GaAs (F$\bar{4}$3m, No. 216), uniaxial tension along [111] superimposed on a constant hydrostatic tensile stress of 2 GPa, other stress components relaxed, stress and strain relative to the hydrostatic state
functional: DFT (r2SCAN)
volumetric strain at a tensile strain of 1%: 0.7 %
volumetric strain at a tensile strain of 2.5%: 1.8 %
volumetric strain at a tensile strain of 5%: 3.7 %
volumetric strain at a tensile strain of 7.5%: 5.8 %
volumetric strain at a tensile strain of 10%: 8.0 %
volumetric strain at a tensile strain of 12.5%: 10.3 %

Si (Fd-3m), in compression along [111], other stresses relaxed
functional: DFT (r2SCAN)
dilatation ΔV/V$_0$ at an applied compressive strain of 21%: -13.3 %
dilatation ΔV/V$_0$ at an applied compressive strain of 22%: -13.7 %